Q: What does harmonic transition-state theory on rev-vdW-DF2 give for CH3OH* → CH2OH* + H* on Rh(111) precovered with 11.9 F/nm² (in-plane cell area 1.01 nm²) (remark: this method missed its lab check on clean surfaces' barriers; the barrier may be too high, as the path starts above the reactants' lowest state; only an estimate, as no saddle converged)?
A: The log10(k_1/s⁻¹), forward step, T = 200 °C is -2.7, the log10(k_1/s⁻¹), forward step, T = 300 °C is -0.1 and the log10(k_1/s⁻¹), forward step, T = 400 °C is 1.7.

Q: What does harmonic transition-state theory on rev-vdW-DF2 give for HCHO* → HCO* + H* on Ru(0001) with 1.3 hfac ligands per nm² preadsorbed (1.59 nm² cell, hfac: hexafluoroacetylacetonate) (remark: this method missed its lab check on clean surfaces' barriers)?
A: The log10(k_1/s⁻¹), forward step, T = 200 °C is 13.0, the log10(k_1/s⁻¹), forward step, T = 300 °C is 13.1, the log10(k_1/s⁻¹), forward step, T = 400 °C is 13.1 and the lg(k_rev/s⁻¹) at 300 °C, site-normalised, unit coverages is 8.3.